First-principles data

Formula, Space group, Case, Functional, Remark, Isotropic ²⁹Si hyperfine coupling a [MHz], Axial ²⁹Si hyperfine coupling b (A∥ = a + 2b) [MHz]
c-Si, -, "interstitial Mg, charge +1, spin 1/2, about Td symmetry, nucleus: Si with 4 Si at 2.36 to 2.43 Å and 1 Mg at 2.78 Å, 2.78 Å from the atom with the most spin, mean of 6 alike", PBEsol on HSE06 geometries, "probably depends on the cell's size; sensitive to the k-mesh; rough, as it's sensitive to the k-mesh; the isotropic part lacks core polarization", -14.0, 0.10
4H-SiC, P63mc, "C on Si's site next to vanadium (V, which isn't a vacancy) on Si's site, 4H polytype, charge 0, spin 1/2, on the quasi-cubic site of Si and the quasi-cubic site of Si, about C1 symmetry, nucleus: Si with 4 C at 1.87 to 1.89 Å, 3.14 Å from the atom with the most spin", HSE, the isotropic part lacks core polarization, -29.2, -2.19